DFT results

formula; case; theory; remark; result
a 2-atom Al cluster on bare tetragonal W2N(001), of the β-Mo2N type; lowest form found, unreacted with the surface; r2SCAN+rVV10; "this method missed its lab check; the slab's magnetism may be an artefact; the surface is metastable, as it has a lower form"; "energy gain per atom on clustering of isolated adatoms (positive if clustering is favourable) -0.06 eV; reaction energy for cluster(N) → cluster(N−1) + isolated adatom, all adsorbed -0.13 eV; per-atom energy with the bulk metal as zero -0.70 eV; E_bind per atom, free-atom reference (positive = stable) 4.44 eV"
a 4-atom Ag cluster on Si(100)-(2×1), with one H on each dimer atom; lowest form found, unreacted with the surface; rev-vdW-DF2; "the same calculation in r2SCAN+rVV10 missed its lab check; rests on an intact structure that is metastable against reacting with the surface; the flat form isn't level"; "energy gain per atom on clustering of isolated adatoms (positive if clustering is favourable) 0.57 eV; reaction energy for cluster(N) → cluster(N−1) + isolated adatom, all adsorbed 1.03 eV; per-atom energy with the bulk metal as zero 1.20 eV; E_bind per atom, free-atom reference (positive = stable) 1.57 eV; E_frag (2 + 2 atoms, fragments adsorbed) 0.68 eV"
Al2 cluster adsorbed on clean MgO(100); most stable configuration found, no reaction with the surface; HSE06+D3(BJ)//r2SCAN+rVV10; the same calculation in r2SCAN+rVV10 missed its lab check; "energy gain per atom on clustering of isolated adatoms (positive if clustering is favourable) 0.66 eV; reaction energy for cluster(N) → cluster(N−1) + isolated adatom, all adsorbed 1.31 eV; E_bind per atom, free-atom reference (positive = stable) 2.17 eV"
Cu5 cluster on freestanding monolayer MoS2 with one in 16 top S atoms missing; most stable configuration found, no reaction with the surface; r2SCAN+rVV10; "this method missed its lab check; each separated part has a vacancy of its own"; "energy gain per atom on clustering of isolated adatoms (positive if clustering is favourable) -0.32 eV; reaction energy for cluster(N) → cluster(N−1) + isolated adatom, all adsorbed -0.82 eV; E_frag (3 + 2 atoms, fragments adsorbed) -0.01 eV"
a 6-atom Ru cluster on monolayer 1T-HfS2; lowest form found, unreacted with the surface; DFT-PBEsol; "the same calculation in r2SCAN+rVV10 missed its lab check; a larger cell may hold a lower, longer shape; rests on an intact structure that is metastable against reacting with the surface; the flat form isn't level"; "energy gain per atom on clustering of isolated adatoms (positive if clustering is favourable) 0.15 eV; reaction energy for cluster(N) → cluster(N−1) + isolated adatom, all adsorbed -0.77 eV; per-atom energy with the bulk metal as zero 1.92 eV; E_bind per atom, free-atom reference (positive = stable) 5.85 eV; E_frag (3 + 3 atoms, fragments adsorbed) -1.44 eV"
Ru3 cluster adsorbed on clean TiN(100); most stable configuration found, no reaction with the surface; r2SCAN+rVV10; this method missed its lab check; "energy gain per atom on clustering of isolated adatoms (positive if clustering is favourable) 0.75 eV; reaction energy for cluster(N) → cluster(N−1) + isolated adatom, all adsorbed 1.21 eV; per-atom energy with the bulk metal as zero 2.27 eV; E_bind per atom, free-atom reference (positive = stable) 4.40 eV"
Ir6 cluster adsorbed on clean TaC(100); most stable configuration found, no reaction with the surface; DFT-PBEsol; the same calculation in r2SCAN+rVV10 missed its lab check; "energy gain per atom on clustering of isolated adatoms (positive if clustering is favourable) 0.86 eV; per-atom energy with the bulk metal as zero 1.06 eV; E_bind per atom, free-atom reference (positive = stable) 7.32 eV; E_frag (4 + 2 atoms, fragments adsorbed) 0.91 eV; E_frag (3 + 3 atoms, fragments adsorbed) 0.68 eV"
Ir_2 cluster adsorbed on Al(111); lowest-energy isomer located, incl. any surface reaction; DFT-PBEsol; "the same calculation in r2SCAN+rVV10 missed its lab check; it reacts with the surface, and a lower structure may well be missing"; "energy gain per atom on clustering of isolated adatoms (positive if clustering is favourable) 0.39 eV; per-atom energy with the bulk metal as zero 0.43 eV; E_bind per atom, free-atom reference (positive = stable) 7.95 eV"
cluster of 4 Al atoms on the clean β-Mo2N(001) surface; most stable configuration found, no reaction with the surface; RPBE; the same calculation in r2SCAN+rVV10 missed its lab check; "energy gain per atom on clustering of isolated adatoms (positive if clustering is favourable) 0.21 eV; reaction energy for cluster(N) → cluster(N−1) + isolated adatom, all adsorbed 0.27 eV; per-atom energy with the bulk metal as zero -0.27 eV; E_bind per atom, free-atom reference (positive = stable) 3.43 eV; E_frag (2 + 2 atoms, fragments adsorbed) 0.62 eV"
2-atom Ti nanocluster on ML h-BN; most stable configuration found, no reaction with the surface; r2SCAN+rVV10; this method missed its lab check; "energy gain per atom on clustering of isolated adatoms (positive if clustering is favourable) 0.60 eV; reaction energy for cluster(N) → cluster(N−1) + isolated adatom, all adsorbed 1.21 eV; per-atom energy with the bulk metal as zero 3.44 eV; E_bind per atom, free-atom reference (positive = stable) 1.43 eV"
6-atom Sn cluster supported on α-cristobalite SiO2(101) with a single-silanol density of 4.9 nm⁻²; most stable configuration found, no reaction with the surface; r2SCAN+rVV10; this method missed its lab check; "energy gain per atom on clustering of isolated adatoms (positive if clustering is favourable) 2.01 eV; reaction energy for cluster(N) → cluster(N−1) + isolated adatom, all adsorbed 2.87 eV; E_bind per atom, free-atom reference (positive = stable) 2.78 eV; E_frag (4 + 2 atoms, fragments adsorbed) 3.55 eV; E_frag (3 + 3 atoms, fragments adsorbed) 4.49 eV"
cluster of 2 Au atoms on the clean β-Si3N4(0001) surface; most stable configuration found, no reaction with the surface; r2SCAN+rVV10; "this method missed its lab check; the surface is metastable, as it has a lower form; the flat form isn't level"; "energy gain per atom on clustering of isolated adatoms (positive if clustering is favourable) 0.50 eV; reaction energy for cluster(N) → cluster(N−1) + isolated adatom, all adsorbed 1.01 eV; per-atom energy with the bulk metal as zero 0.53 eV; E_bind per atom, free-atom reference (positive = stable) 3.29 eV"
Au_2/m-HfO2(-111) (clean surface); most stable configuration found, no reaction with the surface; rev-vdW-DF2; the same calculation in r2SCAN+rVV10 missed its lab check; "energy gain per atom on clustering of isolated adatoms (positive if clustering is favourable) 1.10 eV; reaction energy for cluster(N) → cluster(N−1) + isolated adatom, all adsorbed 2.20 eV; per-atom energy with the bulk metal as zero 1.13 eV; E_bind per atom, free-atom reference (positive = stable) 2.24 eV"
3-atom molybdenum cluster supported on monolayer PtSe2 in the 1T phase; most stable configuration found, no reaction with the surface; DFT-PBEsol; "the same calculation in r2SCAN+rVV10 missed its lab check; rests on an intact structure that is metastable against reacting with the surface; a lower structure may have been missed; the program warned about an electronic state; the flat form isn't level"; "energy gain per atom on clustering of isolated adatoms (positive if clustering is favourable) 1.52 eV; reaction energy for cluster(N) → cluster(N−1) + isolated adatom, all adsorbed 2.79 eV"
Rh2 cluster adsorbed on clean TiC(100); most stable configuration found, no reaction with the surface; DFT-PBEsol; the same calculation in r2SCAN+rVV10 missed its lab check; "energy gain per atom on clustering of isolated adatoms (positive if clustering is favourable) 0.40 eV; reaction energy for cluster(N) → cluster(N−1) + isolated adatom, all adsorbed 0.80 eV; per-atom energy with the bulk metal as zero 1.21 eV; E_bind per atom, free-atom reference (positive = stable) 5.47 eV"
a 2-atom Pt cluster on monolayer 1T-SnS2; lowest form found, including any reaction with the surface; r2SCAN+rVV10; "this method missed its lab check; it reacts with the surface, and a lower structure may well be missing"; "energy gain per atom on clustering of isolated adatoms (positive if clustering is favourable) 0.19 eV; per-atom energy with the bulk metal as zero 0.95 eV; E_bind per atom, free-atom reference (positive = stable) 5.16 eV"
a 6-atom Cu cluster on Ru(0001), with a full layer of H in fcc hollows; lowest form found, unreacted with the surface; r2SCAN+rVV10; this method missed its lab check; "energy gain per atom on clustering of isolated adatoms (positive if clustering is favourable) 0.50 eV; reaction energy for cluster(N) → cluster(N−1) + isolated adatom, all adsorbed 0.66 eV; per-atom energy with the bulk metal as zero 0.82 eV; E_bind per atom, free-atom reference (positive = stable) 3.31 eV; E_frag (3 + 3 atoms, fragments adsorbed) 0.38 eV"
a 2-atom Mn cluster on bare AlN(10-10); lowest form found, unreacted with the surface; r2SCAN+rVV10; "this method missed its lab check; the program warned about an electronic state"; "energy gain per atom on clustering of isolated adatoms (positive if clustering is favourable) 0.27 eV; reaction energy for cluster(N) → cluster(N−1) + isolated adatom, all adsorbed 0.53 eV; E_bind per atom, free-atom reference (positive = stable) 2.53 eV"
Rh_3 cluster adsorbed on Ta(110); most stable configuration found, no reaction with the surface; DFT-PBEsol; the same calculation in r2SCAN+rVV10 missed its lab check; "energy gain per atom on clustering of isolated adatoms (positive if clustering is favourable) -0.02 eV; reaction energy for cluster(N) → cluster(N−1) + isolated adatom, all adsorbed 0.06 eV; per-atom energy with the bulk metal as zero -0.72 eV; E_bind per atom, free-atom reference (positive = stable) 7.39 eV"
cluster of 6 Rh atoms on a MoTe2 monolayer; most stable configuration found, no reaction with the surface; r2SCAN+rVV10; "this method missed its lab check; rests on an intact structure that is metastable against reacting with the surface"; "energy gain per atom on clustering of isolated adatoms (positive if clustering is favourable) 0.78 eV; reaction energy for cluster(N) → cluster(N−1) + isolated adatom, all adsorbed 1.22 eV; per-atom energy with the bulk metal as zero 1.95 eV; E_bind per atom, free-atom reference (positive = stable) 3.84 eV; E_frag (4 + 2 atoms, fragments adsorbed) 0.65 eV; E_frag (3 + 3 atoms, fragments adsorbed) 2.37 eV"
Ir4 cluster adsorbed on clean ZrN(100); most stable configuration found, no reaction with the surface; r2SCAN+rVV10; this method missed its lab check; "energy gain per atom on clustering of isolated adatoms (positive if clustering is favourable) 0.68 eV; per-atom energy with the bulk metal as zero 1.16 eV; E_bind per atom, free-atom reference (positive = stable) 6.42 eV; E_frag (2 + 2 atoms, fragments adsorbed) 1.55 eV"
Ni2 cluster adsorbed on clean InP(110); lowest-energy isomer located, incl. any surface reaction; r2SCAN+rVV10; "this method missed its lab check; an atom lies within the surface; it reacts with the surface, and a lower structure may well be missing"; "energy gain per atom on clustering of isolated adatoms (positive if clustering is favourable) 0.60 eV; per-atom energy with the bulk metal as zero 0.56 eV; E_bind per atom, free-atom reference (positive = stable) 4.28 eV"
Ir2 cluster adsorbed on clean RuAl(110); most stable configuration found, no reaction with the surface; DFT-PBEsol; the same calculation in r2SCAN+rVV10 missed its lab check; "energy gain per atom on clustering of isolated adatoms (positive if clustering is favourable) 0.39 eV; reaction energy for cluster(N) → cluster(N−1) + isolated adatom, all adsorbed 0.77 eV; per-atom energy with the bulk metal as zero 1.10 eV; E_bind per atom, free-atom reference (positive = stable) 7.27 eV"
2-atom Pt cluster on clean Ge(100), p(2×2) asymmetric-dimer reconstruction; lowest-energy isomer located, incl. any surface reaction; DFT-PBEsol; "the same calculation in r2SCAN+rVV10 missed its lab check; an atom lies within the surface; may include a change of the surface itself; it reacts with the surface, and a lower structure may well be missing"; energy gain per atom on clustering of isolated adatoms (positive if clustering is favourable) 0.49 eV
Cu_5 cluster supported on bare rutile TiO2(110); most stable configuration found, no reaction with the surface; r2SCAN+rVV10; "this method missed its lab check; depends on the slab's thickness"; "energy gain per atom on clustering of isolated adatoms (positive if clustering is favourable) 0.80 eV; reaction energy for cluster(N) → cluster(N−1) + isolated adatom, all adsorbed 1.67 eV; per-atom energy with the bulk metal as zero 1.23 eV; E_bind per atom, free-atom reference (positive = stable) 2.90 eV; E_frag (3 + 2 atoms, fragments adsorbed) 1.49 eV"
cluster of 5 Au atoms on a WSe2 monolayer; most stable configuration found, no reaction with the surface; r2SCAN+rVV10; this method missed its lab check; "energy gain per atom on clustering of isolated adatoms (positive if clustering is favourable) 1.34 eV; reaction energy for cluster(N) → cluster(N−1) + isolated adatom, all adsorbed 1.40 eV; per-atom energy with the bulk metal as zero 1.53 eV; E_bind per atom, free-atom reference (positive = stable) 2.29 eV; E_frag (3 + 2 atoms, fragments adsorbed) 1.56 eV"
Ni_3 cluster adsorbed on Mo(110); most stable configuration found, no reaction with the surface; r2SCAN+rVV10; this method missed its lab check; "energy gain per atom on clustering of isolated adatoms (positive if clustering is favourable) 0.21 eV; reaction energy for cluster(N) → cluster(N−1) + isolated adatom, all adsorbed 0.36 eV; per-atom energy with the bulk metal as zero 0.15 eV; E_bind per atom, free-atom reference (positive = stable) 4.70 eV"
a 5-atom Cu cluster on monolayer WS2; lowest form found, unreacted with the surface; rev-vdW-DF2; the same calculation in r2SCAN+rVV10 missed its lab check; "energy gain per atom on clustering of isolated adatoms (positive if clustering is favourable) 1.01 eV; reaction energy for cluster(N) → cluster(N−1) + isolated adatom, all adsorbed 1.48 eV; per-atom energy with the bulk metal as zero 1.46 eV; E_bind per atom, free-atom reference (positive = stable) 2.13 eV; E_frag (3 + 2 atoms, fragments adsorbed) 1.81 eV"
Rh6 cluster adsorbed on graphene; most stable configuration found, no reaction with the surface; DFT-PBEsol; the same calculation in r2SCAN+rVV10 missed its lab check; "energy gain per atom on clustering of isolated adatoms (positive if clustering is favourable) 1.68 eV; reaction energy for cluster(N) → cluster(N−1) + isolated adatom, all adsorbed 2.37 eV; per-atom energy with the bulk metal as zero 2.65 eV; E_bind per atom, free-atom reference (positive = stable) 4.02 eV; E_frag (4 + 2 atoms, fragments adsorbed) 3.51 eV; E_frag (3 + 3 atoms, fragments adsorbed) 4.07 eV"
Rh_6 cluster adsorbed on W(110); most stable configuration found, no reaction with the surface; r2SCAN+rVV10; this method missed its lab check; "energy gain per atom on clustering of isolated adatoms (positive if clustering is favourable) 0.18 eV; reaction energy for cluster(N) → cluster(N−1) + isolated adatom, all adsorbed 0.18 eV; per-atom energy with the bulk metal as zero -0.71 eV; E_bind per atom, free-atom reference (positive = stable) 6.50 eV; E_frag (4 + 2 atoms, fragments adsorbed) 0.41 eV; E_frag (3 + 3 atoms, fragments adsorbed) 0.47 eV"
Ag2 cluster adsorbed on clean alpha-Al2O3(0001); most stable configuration found, no reaction with the surface; HSE06+D3(BJ)//r2SCAN+rVV10; "the same calculation in r2SCAN+rVV10 missed its lab check; the flat form isn't level"; "energy gain per atom on clustering of isolated adatoms (positive if clustering is favourable) 1.01 eV; reaction energy for cluster(N) → cluster(N−1) + isolated adatom, all adsorbed 2.01 eV; E_bind per atom, free-atom reference (positive = stable) 1.75 eV"
a 3-atom Ir cluster on Cu(100); lowest form found, unreacted with the surface; r2SCAN+rVV10; "this method missed its lab check; rests on an intact structure that is metastable against reacting with the surface"; "energy gain per atom on clustering of isolated adatoms (positive if clustering is favourable) 0.89 eV; reaction energy for cluster(N) → cluster(N−1) + isolated adatom, all adsorbed 1.57 eV; per-atom energy with the bulk metal as zero 1.66 eV; E_bind per atom, free-atom reference (positive = stable) 5.92 eV"